Calculated properties

Calculations on the Si1−xSnx (x = 0.125)/Ge1−xSnx (x = 0.03125) interface, coherently strained to (001)-oriented Ge with HSE06 + spin-orbit coupling (remark: the electron barrier from the first layer into the second missed its lab check) yield a valence band lineup (Si0.875Sn0.125 measured from Ge0.96875Sn0.03125) of -0.524 eV and a theoretical E_g(Si0.875Sn0.125) of 0.733 eV.

Calculations on the YLuO3/Sr0.5Pb0.5Zr0.5Ge0.5O3 interface, coherently strained to (001)-oriented YLuO3 with a dielectric-dependent hybrid + spin-orbit coupling (remark: the hole barrier from the first layer into the second missed its lab check) yield a valence band lineup (YLuO3 measured from Sr0.5Pb0.5Zr0.5Ge0.5O3) of 0.037 eV.

With HSE06 + spin-orbit coupling, we obtain for the In0.3125Al0.5625Ga0.125N/InxAl1−xN (x = 0.1875) interface, coherently strained to (0001)-oriented GaN (remark: this method failed a lab check: barrier for holes) a valence band lineup (In0.3125Al0.5625Ga0.125N measured from In0.1875Al0.8125N) of 0.267 eV.

With HSE06 + spin-orbit coupling, we obtain for the In0.375Ga0.625As0.5Sb0.5/InxGa1−xSb (x = 0.375) interface, coherently strained to (110)-oriented GaSb a valence band lineup (In0.375Ga0.625As0.5Sb0.5 measured from In0.375Ga0.625Sb) of -0.363 eV and a theoretical E_g(In0.375Ga0.625Sb) of 0.378 eV.